Calculated properties

half-Heusler MgPdSb, r²SCAN geometry | r2SCAN + SOC | resistivity–mean free path product, constant-λ approximation: 11.8 ×10⁻¹⁶ Ω m²
ClF3 adsorbed on bare rutile SnO2(110), coverage 0.78 per nm², intact | r2SCAN+rVV10 (remark: not checked against measurements; depends on the slab's thickness; at best metastable, as a reacted form is lower in r2SCAN+rVV10) | adsorption energy (negative if bound): -1.13 eV
single V atom on freestanding monolayer 1H-MoS2 with one Mo and three adjacent S atoms removed from the upper face | r2SCAN+rVV10 (remark: not checked against measurements; the top is a crossing of two electronic states; leaving the opening costs more) | penetration barrier from above, relative to the landing site: 0.13 eV | permeation barrier through the sheet from the lower side, relative to the adsorption site where the atom lands: 0.32 eV
the gas-phase reaction Ni(tmeda)Cl2 → Ni(CH3N(CH2)CH2CH2N(CH3)CH3)Cl + HCl, tmeda: tetramethylethylenediamine | r2SCAN-D4//PBE0-D3(BJ) (remark: the same calculation in ωB97M-V missed its lab check on main-group barriers; the saddle lies below the separated products; a bond opens before this saddle, over an unknown barrier) | ΔH‡_298 (single step): 188.4 kJ mol⁻¹
InGaZnO4 (amorphous, low density, 5.53 g/cm³), Ga atom (neighbours O at 1.84, 1.85, 1.85 and 1.86 Å; nearest metal Zn at 3.11 Å; 4.58 Å from the defect) at an O vacancy (charge +1; the missing O was bonded to 2 In, 1 Ga and 1 Zn; nearest metals Ga at 1.7 Å, Zn at 2.0 Å, In at 2.5 Å, In at 2.9 Å and Ga at 3.2 Å) | DFT-r2SCAN (remark: not checked against measurements; a learned potential made the glass; this method's Ga and In couplings were 30 to 70% too small in two measured radicals; the isotropic part lacks core polarization; this form is never the stable one in HSE06) | Ga-69 isotropic HFCC: 109 MHz | principal value of A(⁶⁹Ga) with the smallest magnitude: 103 MHz | intermediate-magnitude principal component of the gallium-69 hyperfine interaction: 104 MHz | principal ⁶⁹Ga HFCC (largest in magnitude): 118 MHz
gas-phase reaction As(NMe2)3 + NH3 → As(NH2)(NMe2)2 + HNMe2 | CCSD(T)//PBE0-D3(BJ) (remark: not checked against measurements; the barrier from the reactants' complex may be much higher) | enthalpy of activation at 298 K (one step, relative to separated reactants): 133.6 kJ mol⁻¹
gas-phase reaction VCp2 + NH3 → VCp(NH2) + CpH | ωB97M-V//PBE0-D3(BJ) (remark: not checked against measurements) | reaction enthalpy at 298 K: 191.8 kJ mol⁻¹ | ΔG_rxn at 298 K and 1 bar: 170 kJ mol⁻¹ | ΔG_rxn at 500 K and 1 bar: 155 kJ mol⁻¹ | ΔG_rxn at 700 K and 1 bar: 140 kJ mol⁻¹
amorphous phase of In-Ga-Zn-O with 10:1:1 cation stoichiometry, O atom (bonded to 2 In and 2 Zn; 3.38 Å from the defect) at an O vacancy (charge 0; the missing O was bonded to 2 In and 1 Zn; nearest metals In at 1.7 Å, In at 1.9 Å, Zn at 2.1 Å, In at 3.4 Å and In at 3.5 Å) | DFT-r2SCAN (remark: not checked against measurements; a learned potential made the glass; it may ionize in a larger cell; with the core hole its sign may differ) | O 1s binding energy shift in the initial-state approximation, relative to the O mean in the pristine film: -0.18 eV | O 1s BE shift (initial state only, same atom, defective minus pristine): 0.09 eV
isolated Na⁰–La⁰ atom pair, lowest-energy electronic solution found, classical scattering integral over the repulsive part of the pair potential, energy as ECM | scalar-relativistic PBE0 (remark: not checked against measurements) | momentum transfer cross-section σmt at a collision energy of 100 eV: 3.92 Å² | momentum transfer cross-section σmt at a collision energy of 300 eV: 2.21 Å² | momentum transfer cross-section σmt at a collision energy of 1000 eV: 1.12 Å² | momentum transfer cross-section σmt at a collision energy of 3000 eV: 0.527 Å²
ThSi2-type barium digermanide, r²SCAN geometry | DFT-PBEsol | resistivity–mean free path product for transport along a, constant-λ approximation: 30.2 ×10⁻¹⁶ Ω m² | (ρ₀λ)_c, constant mean free path: 42.9 ×10⁻¹⁶ Ω m² | resistivity × mean free path (constant MFP, based on direction-averaged conductivity): 33.5 ×10⁻¹⁶ Ω m²
clean Si0.5Ge0.5(100) with the p(2×2) buckled-dimer reconstruction, recoil ejection of Ge from the surface, kick 25° from the outward normal at a random open azimuth to the Ge atom, which has 2 Ge-Ge and 1 Ge-Si bonds to the surface and is outermost, 1.22 nm² cell at 0 K | DFT-r2SCAN (remark: not checked against measurements) | ΔE for removal of neutral Ge to infinity (all atoms frozen): 5.47 eV
elementary step *AlCl + *H → *Al + *HCl over Ir(111) | harmonic transition-state theory on rev-vdW-DF2 (remark: this method missed its lab check on barriers; no saddle was found on the path) | lg(kf/s⁻¹) at 200 °C, site-normalised, unit coverages: -9.0 | lg(kf/s⁻¹) at 300 °C, site-normalised, unit coverages: -4.9 | lg(kf/s⁻¹) at 400 °C, site-normalised, unit coverages: -2.0 | lg(k_rev/s⁻¹) at 300 °C, site-normalised, unit coverages: 13.1
cubic rhodium in Fm-3m, freestanding 1.76-nm-thick (111)-oriented thin film, 8 atomic layers thick, top surface covered by an ordered fluorine overlayer at 8 atoms nm⁻², T = 300 K, current ∥ [1-21] | DFT-r2SCAN (remark: not checked against measurements) | G_ball/W: 36.9 G₀/nm | ballistic conductance per unit cross-sectional area: 1.63 ×10¹⁵ S/m² | ratio of ballistic conductance per cross-sectional area to that of the bulk: 0.706 | CRTA conductivity divided by the bulk value at identical τ: 0.511
gaseous WF6(NMe3) | PBE0-D3(BJ) | permanent dipole moment: 5.73 D | E_HOMO: -9.18 eV | theoretical frontier orbital energy gap: 5.86 eV | zero-point vibrational energy: 368.9 kJ mol⁻¹ | S°(298 K): 467 J/(mol K) | ω of the strongest IR band (harmonic): 666 cm^-1
5-layer stack of WS2 in AbA CaC AbA BaB AcA stacking, stacking listed bottom to top, anions in uppercase | DFT (LDA) (remark: not checked against measurements) | a (constrained to the monolayer lattice constant aML): 3.131 Å | Δφ (electrostatic potential in vacuum, above minus below): -78.5 mV | 2D polarization Pz (+z upward, normal to the layers): -0.695 pC/m
the reaction SiI3OC(CH3)(CHC(CH3)(O))* → SiI2OC(CH3)(CHC(CH3)(O))* + I* on Si-terminated PtSi(011) (axes b < a < c) | harmonic transition-state theory on RPBE//rev-vdW-DF2 (remark: a lower, chelated state may have been missed; the barrier may be too low, as DFT didn't follow the whole path) | base-10 logarithm of the forward reaction rate constant in s⁻¹ at 200 °C: 12.2 | base-10 logarithm of the forward reaction rate constant in s⁻¹ at 300 °C: 12.4 | base-10 logarithm of the forward reaction rate constant in s⁻¹ at 400 °C: 12.4
CHCCHCCH on the Al/Ir-terminated (110) surface of IrAl | optB88-vdW//rev-vdW-DF2 (remark: the same calculation in rev-vdW-DF2 missed its lab check) | formation energy ΔEf with respect to gaseous CH4 and H2: 6.44 eV
wurtzite Al0.67Sc0.33N alloyed with La at 8.33% of the cation sites, (0001) film biaxially strained by +2%, one Al28Sc16La4N48 SQS, P reversal in 48 f.u., lowest path found, path unconstrained | r2SCAN+rVV10 | cell volume per cation at the saddle point: 24.82 Å³ | (c/a)_TS: 1.463 | theoretical bandgap (at the transition state): 2.6 eV
adsorbed layer of atomic phosphorus on MoSi2(110) (tetragonal phase, Mo/Si-terminated), 1.25 nm² surface supercell | optB88-vdW//rev-vdW-DF2 (remark: not checked against measurements) | ΔEf per adsorbate at 0.8 nm^-2 vs. PH3(g) and H2(g), mean: -1.68 eV | ΔEf per adsorbate at 2.4 nm^-2 vs. PH3(g) and H2(g), mean: -1.53 eV | ΔEf per adsorbate at 5.6 nm^-2 vs. PH3(g) and H2(g), mean: -1.26 eV | ΔEf per adsorbate at 8.0 nm^-2 vs. PH3(g) and H2(g), mean: -0.97 eV | ΔEf per adsorbate at 11.2 nm^-2 vs. PH3(g) and H2(g), mean: -0.76 eV | ΔEf per adsorbate at 13.6 nm^-2 vs. PH3(g) and H2(g), mean: -0.59 eV
the gas-phase reaction Si3H8 + HF → SiH(SiH3)2F + H2 | r2SCAN-D4//PBE0-D3(BJ) | reaction enthalpy at 298 K: -100.4 kJ mol⁻¹
α-Al2O3 in R-3c, P on Al's site, in its lowest form at each charge | DD-r2SCAN (remark: not checked against measurements) | ε(2+/0) − Ev: 6.05 eV | d(ET − EV)/dp, +2/0 level: 30 meV/GPa | rate of change with pressure of EC − ET for the (+2/0) level: 20 meV/GPa
aminated (001) monoclinic HfO2 covered by 3.8 bridging NH2 and 3.8 bridging OH per square nanometre, etch step *Hf + *NH2 + HF(g) + H2O(g) → *Hf-F + H2O(g) + NH3(g) (HF turning NH2 into NH3, with H2O as the proton's relay), surface unit cell of 1.06 nm² | r2SCAN+rVV10 (remark: not checked against measurements; the surface is metastable, as it has a lower form) | E_ads of both molecules together before reaction (negative if bound): -1.26 eV | reaction energy from the separated reactants to the separated products: -0.30 eV | energy of the separated products relative to the separated reactants, at the most favourable site found: -1.10 eV | reaction energy from the separated reactants to the adsorbed products, before desorption: -2.17 eV
SiH2 adsorbed on Si-terminated Mo3Si(110) | rev-vdW-DF2 | shortest Si_ads–Si_surf distance: 2.36 Å | shortest adsorbate-to-substrate Si–Mo bond distance: 2.46 Å | shortest adsorbate-to-substrate H–Mo bond distance: 1.84 Å | longest intra-adsorbate Si-H bond length: 1.70 Å
aqueous-phase scission by HCl of the In–O linkage in the [In(OH)3–OSi(OH)3]⁻ cluster representing a silicate of indium, microsolvated by 3 additional waters, etchant at 1 mol L⁻¹ with its components already associated, alternative to the lowest-energy path found, new group first adds to the metal | ωB97M-V/SMD//B3LYP-D4 (remark: this method missed its lab check; the metal has fewer neighbors than in many solids, so may react far more easily than its film; the metal may hold too few waters; ωB97M-V's barriers on metals are below measured ones; forms with a further bridge, which can be much lower, were left out) | effective activation Gibbs energy at 25 °C (maximum rise above the lowest preceding minimum, reactants included): 37.6 kJ mol⁻¹
gaseous GeCl2(SMe2)⁺, doublet, cation of: dichloro(dimethyl sulfide)germanium | ωB97X-D3(BJ) | ZPE: 2.216 eV
a 5-layer stack of WSe2 in AbA CaC BcB CbC BaB stacking, sites lettered from the bottom, anions in capitals | DFT (LDA) (remark: not checked against measurements; the LDA lacks long-range dispersion) | layer-layer binding energy per vdW interface: 12.68 meV/Å²
amorphous organosilica (SiCOH) with a quarter of its siloxane linkages replaced by Si-CH2-Si (represented by Si32C16O48H32), reaction Si-C + H2O → Si-OH + H-C of one molecule with one Si-C bond, at a typical Si–C linkage of 1.87 Å, target Si bonded to 2 O and 2 C, leaving C to 2 H and 2 Si, with Si–C–X angles of 108°, 108° and 120° | r2SCAN on r2SCAN+rVV10 geometries (remark: not checked against measurements; the glass is a bond-switching model) | energy of the pre-reaction complex relative to the gas-phase molecule and the bare glass: -0.27 eV
interstitial H near the interface of h-BN on monolayer MoS2, 3.6 Å into the h-BN from interface 2, bonded to 1 N at charge +1, bonded to 2 B at charge -1 | HISS (remark: one site in one model; a metastable level in HSE06; not converged with the cell's size; the same calculation in HSE06 missed its lab check) | trap energy above the valence band of 1L MoS2, 0/-1 transition: 2.13 eV
Si(001)-2×1 surface without adsorbates, band of the wag of GeH2 bonded to Ge and Si (one mode per cell) at the reacting site after the step Ge2H6(g) → Ge2H5* + H* (at neighbouring atoms of two dimers in one row (bare Si and bare Si)), 2.4 nm² supercell | DFT-PBEsol (remark: not checked against measurements; the product may have lower forms; rough, from few k-points) | in-plane infrared intensity Ix + Iy per cell: 21 km/mol
gaseous Si(NHMe), name: (methylamido)silicon | ωB97M-V//ωB97X-D3(BJ) | weight of Si-centered 3p orbitals in the vertical-ionization hole orbital: 95 % | hole-orbital RMS radius (vertical ionisation): 1.7 Å
C in Fd-3m, F on C's site, charge +2, 1 unpaired electron, no free-carrier scattering, 1e20 defects/cm³ | HSE06 (partly with r2SCAN force constants) + T-matrix and Boltzmann transport (remark: the same calculation in r2SCAN missed its lab check on dopants that give free carriers; leaves out scattering by the defect's spin or reorientation; from a small supercell, whose images affect the defect strongly) | lattice thermal conductivity κL at 200 K: 1220 W/(m K) | lattice thermal conductivity κL at 400 K: 522 W/(m K) | lattice thermal conductivity κL at 600 K: 442 W/(m K)
bare RuAl(110), surface Al atom (bonded to 6 Ru and 2 Al, and to O of the adsorbate; 0.1 Å above the adsorbate-free surface's top heavy atom) beside intact adsorbed CF3COOH, coverage 1.00 per nm² | r2SCAN ΔSCF on r2SCAN+rVV10 geometries (remark: its lab check passed, but had no case like this; its calibration, in a metal, may not carry over) | EB(Al 2p3/2) (EF = 0, calibrated to one experimental line): 72.30 eV